First-principles data

r2SCAN+rVV10 gives Cd5SeS4 (I-4m2) a theoretical direct band gap of 1.35 eV.
r2SCAN+rVV10 gives HoNbO4 (holmium orthoniobate) (No. 15) an enthalpy of formation of -3.6 eV atom⁻¹.
DFT-r2SCAN predicts that a (10-12) slab of SmAuPb (No. 186) has a surface energy σ of 0.9 J m⁻².
r2SCAN+rVV10 predicts that KNd2AgS4 (No. 63) has a cell volume per atom of 25 Å3/atom.